DFT results

An O atom (bonded to 2 In and 1 Ga; 2.49 Å from the defect) at an O vacancy (charge +2; the missing O was bonded to 1 In, 1 Ga and 2 Zn; nearest metals Zn at 1.8 Å, In at 2.1 Å, Zn at 2.5 Å, Ga at 2.7 Å and Zn at 3.1 Å) in amorphous indium gallium zinc oxide with an atomic ratio of In:Ga:Zn = 2:1:3 was studied in HSE06 on r2SCAN geometries (remark: such values missed their lab check; a learned potential made the glass; includes a lasting rearrangement of the glass), where its quadrupole coupling C_Q of ¹⁷O equals 6.41 MHz.